Simulation summary

Within r²SCAN+rVV10, Cs2Cd3I8 (space group Cm) is found to have a mean Bader basin volume V_Bader of Cs of 41.0 Å³, a mean Bader basin volume V_Bader of Cd of 22.8 Å³ and a mean Bader basin volume V_Bader of I of 52.2 Å³.
Within r²SCAN, Zn3GaAl3 (space group P6_3/m) is found to have a mean Bader basin volume V_Bader of Zn of 16.0 Å³, a mean Bader basin volume V_Bader of Ga of 19.1 Å³ and a mean Bader basin volume V_Bader of Al of 14.1 Å³.
Sc2ZrF11 (space group Ibam) was studied in r²SCAN, where its mean Bader basin volume V_Bader of Sc equals 8.1 Å³, its mean Bader basin volume V_Bader of Zr equals 9.3 Å³ and its mean Bader basin volume V_Bader of F equals 13.8 Å³.
SrNi2Ir (space group Pmmn) was studied in r²SCAN, where its mean Bader basin volume V_Bader of Sr equals 20.1 Å³, its mean Bader basin volume V_Bader of Ni equals 15.7 Å³ and its mean Bader basin volume V_Bader of Ir equals 26.4 Å³.
Na3AmF6 (space group P2_1/c) was studied in r²SCAN, where its mean Bader basin volume V_Bader of Na equals 8.5 Å³, its mean Bader basin volume V_Bader of Am equals 18.5 Å³ and its mean Bader basin volume V_Bader of F equals 17.1 Å³.
Within r²SCAN, Pd3Se (space group Cmcm) is found to have a mean Bader basin volume V_Bader of Pd of 16.2 Å³ and a mean Bader basin volume V_Bader of Se of 15.4 Å³.
Ti3TeO8 (space group P1) was studied in r²SCAN, where its mean Bader basin volume V_Bader of Ti equals 8.6 Å³, its mean Bader basin volume V_Bader of Te equals 19.9 Å³ and its mean Bader basin volume V_Bader of O equals 19.5 Å³.
rubidium hexachloroplumbate(IV) (space group Fm-3m) was studied in r²SCAN+rVV10, where its mean Bader basin volume V_Bader of Rb equals 28.2 Å³, its mean Bader basin volume V_Bader of Pb equals 16.0 Å³ and its mean Bader basin volume V_Bader of Cl equals 31.3 Å³.
MnRu4Ga3 (space group I4/mmm) was studied in r²SCAN, where its mean Bader basin volume V_Bader of Mn equals 9.8 Å³, its mean Bader basin volume V_Bader of Ru equals 16.1 Å³ and its mean Bader basin volume V_Bader of Ga equals 10.9 Å³.
Mn3Co2RuAs3 (space group Amm2) was studied in r²SCAN, where its mean Bader basin volume V_Bader of Mn equals 10.9 Å³, its mean Bader basin volume V_Bader of Co equals 11.8 Å³, its mean Bader basin volume V_Bader of Ru equals 16.3 Å³ and its mean Bader basin volume V_Bader of As equals 16.9 Å³.
LaHfSbO6 (space group P-31c) was studied in r²SCAN, where its mean Bader basin volume V_Bader of La equals 19.5 Å³, its mean Bader basin volume V_Bader of Hf equals 10.0 Å³, its mean Bader basin volume V_Bader of Sb equals 8.9 Å³ and its mean Bader basin volume V_Bader of O equals 15.2 Å³.
SrGeP2 (space group I-42d) was studied in r²SCAN, where its mean Bader basin volume V_Bader of Sr equals 20.2 Å³, its mean Bader basin volume V_Bader of Ge equals 16.5 Å³ and its mean Bader basin volume V_Bader of P equals 30.3 Å³.